Simulation summary

silver indium telluride (I-42d, tetragonal), (100) facet by r²SCAN (remark: perhaps lowered by a distortion) => surface energy per unit area 0.4 J m⁻²
AsCaIMg (P-3m1, trigonal), Li on the Mg site (LiMg) by the study of a defect (r²SCAN+rVV10, along one configuration coordinate) => room-temperature spectral width of the acceptor emission 0.35 eV, Huang-Rhys factor of the defect 12.7